Relaxed structures from a DFT study of Al on Ti's site next to F on O's site in TiO2 (P42/mnm)

They can include metastable forms, forms that only their symmetry keeps from distorting, and reference structures, such as a clean host or a free molecule. Many lattices were held, and may come from another functional. Learned potentials proposed many of the starting structures, and made any amorphous part.

A supercell with the defect (1 Al, 1 F, 95 O and 47 Ti atoms, charge -1, net moment 1 μB), relaxed in HSE06:
144
Lattice="0 9.1924 8.8595 9.1924 0 -8.8595 0 9.1924 -8.8595" pbc="T T T"
O 7.801 7.806 -14.773
O 8.313 10.07 -13.306
Ti 6.979 11.426 -13.332
Ti 9.146 4.6 -11.817
O 7.798 7.792 -11.809
Ti 4.565 9.215 -11.814
O 6.009 10.593 -11.823
O 7.792 12.377 -11.829
Ti 9.148 13.797 -11.814
Ti 9.177 9.202 -11.726
O 3.711 10.101 -10.352
O 8.285 14.675 -10.351
O 8.292 5.491 -10.331
Ti 6.929 6.949 -10.328
O 5.509 8.309 -10.349
O 8.299 10.09 -10.334
Ti 6.86 11.48 -10.346
O 5.496 12.892 -10.335
O 5.989 6.014 -8.857
O 3.228 7.821 -8.939
O 7.79 7.792 -8.858
Ti 4.601 9.156 -8.858
O 1.384 10.569 -8.854
O 6.005 10.602 -8.868
O 3.177 12.369 -8.856
O 7.782 12.381 -8.864
O 6.011 15.202 -8.857
O 7.821 17.005 -8.861
O 7.783 3.19 -8.849
F 8.312 0.882 -7.484
Ti 6.77 2.45 -7.409
O 5.473 3.722 -7.382
O 3.692 5.496 -7.378
O 8.284 5.49 -7.38
Ti 6.877 6.833 -7.374
Ti 2.257 6.937 -7.395
O 0.857 8.337 -7.41
O 5.486 8.301 -7.381
O 3.697 10.078 -7.38
O 8.299 10.085 -7.381
Ti 2.236 11.425 -7.422
Ti 6.876 11.532 -7.397
O 5.489 12.895 -7.384
O 8.306 14.687 -7.383
Ti 6.93 16.097 -7.363
O 6.018 1.395 -5.93
O 3.186 3.205 -5.907
O 7.793 3.171 -5.928
Ti 4.517 4.588 -5.897
O 5.988 6.006 -5.905
O 7.786 7.79 -5.908
Ti 9.113 9.144 -5.866
Ti 4.583 9.194 -5.916
O 1.384 10.583 -5.909
O 6.004 10.6 -5.898
O 3.192 12.378 -5.905
O 7.784 12.378 -5.9
Ti 4.521 13.717 -5.909
O 6.019 15.204 -5.912
O 1.365 5.975 -5.83
O 3.217 7.828 -5.828
Ti 0.108 9.059 -5.829
Ti 2.354 6.85 -4.474
O 3.711 0.905 -4.439
O 5.482 3.704 -4.438
O 3.705 5.482 -4.423
O 8.288 5.482 -4.439
Ti 6.83 6.881 -4.395
O 0.905 8.281 -4.421
O 5.501 8.304 -4.415
O 3.709 10.103 -4.415
O 8.297 10.081 -4.417
Ti 2.261 11.494 -4.412
Ti 6.898 11.479 -4.446
O 0.893 12.887 -4.441
O 5.495 12.888 -4.43
O 3.705 14.679 -4.45
O 8.282 14.673 -4.415
Ti 2.357 16.022 -4.382
Ti 6.835 16.053 -4.436
O 5.495 17.492 -4.441
Ti 4.668 4.532 -2.962
O 5.996 6 -2.955
O 7.792 7.786 -2.951
Ti 4.592 9.232 -2.96
O 1.403 10.59 -2.96
O 3.184 12.385 -2.958
O 1.397 15.188 -2.982
O 5.997 15.199 -2.961
O 3.197 16.99 -2.984
O 3.19 3.195 -2.947
O 1.404 5.992 -2.926
O 3.199 7.787 -2.93
O 6.009 10.589 -2.94
O 7.795 12.375 -2.941
Ti 4.679 13.733 -2.92
O 0.889 3.697 -1.467
O 3.71 5.488 -1.463
Ti 2.308 6.874 -1.532
O 0.892 8.306 -1.471
O 5.5 8.306 -1.465
O 3.703 10.094 -1.471
Ti 7.014 11.379 -1.455
Ti 2.32 11.522 -1.467
O 0.881 12.875 -1.491
O 5.473 12.917 -1.469
O 3.7 14.687 -1.495
O 0.891 17.496 -1.46
Ti 2.33 2.333 -1.446
Ti 6.968 6.964 -1.446
O 8.321 10.068 -1.427
Ti 2.236 16.129 -1.426
Ti 4.518 13.867 -0.053
O 1.369 15.154 -0.078
Ti 0.055 4.621 -0.012
Ti 4.611 4.692 0.003
O 1.397 5.998 0.01
O 3.197 7.796 0.015
Ti 4.611 9.166 -0.011
O 1.402 10.596 0.004
O 6.002 10.601 0.011
O 3.181 12.397 -0.005
Ti 0.025 13.767 -0.002
Al 0.04 18.354 -0.03
Ti 0.007 9.203 0.06
O 0.891 3.697 1.476
O 3.706 5.489 1.476
Ti 2.309 6.945 1.482
O 0.892 8.301 1.48
O 5.498 8.302 1.473
O 3.701 10.099 1.479
Ti 2.299 11.43 1.494
O 0.889 12.896 1.478
O 1.398 5.997 2.942
O 3.195 7.794 2.938
Ti 0.021 13.802 2.943
Ti 0.037 4.633 2.952
Ti 4.61 9.19 2.958
O 1.408 10.603 2.955
O 0.883 8.304 4.434
Ti 2.251 11.489 4.445
O 0.887 12.88 4.443
Ti 0.072 9.17 5.907
O 1.404 10.588 5.901
